Compound & Space group & Case & Theory & Result & expt. \\
\hline
Ti3Si5C8 & P3m1 & (11-20) biaxial strain, ε = +1% & PBEsol & calculated electronic band gap 0.7 eV & - \\
La2Ni3ZnSb4 & P-4m2 & - & PET-OMat-S (machine-learned potential) & frequency of the lowest Γ-point optical mode (negative values denote imaginary frequencies) -49.24 cm-1 & - \\
Sr2FeTaO6 & Fm-3m & - & PBEsol & ΔHf -2.7 eV atom⁻¹ & - \\
VAs & I41md & - & GAM & Hill-averaged shear modulus GH 94.49 GPa; Young's modulus (Voigt–Reuss–Hill average) 233.3 GPa; second-order elastic constant C11 235.4 GPa; second-order elastic constant C12 150.4 GPa; second-order elastic constant C13 89.32 GPa; second-order elastic constant C33 206.6 GPa & - \\
Mo3Co3Al2 & R32 & - & PBEsol & atomic volume 13 Å3/atom & - \\
Mn21B6As2 & Fm-3m & - & PBE & magnetization M 0.6 μB per atom & - \\
tetragonal BaCu2S2 & - & - & GLLB-SC & calculated direct gap Eg,dir 2.063 eV & BaCu2S2 (α, Pnma): band gap 2.3 eV \\
AuVS2 & R-3m & at 15 GPa & AM05 & DOS within ~0.2 eV of EF 0.393 states/eV per atom; Fermi-surface average of vF 4.015 10⁵ m/s & - \\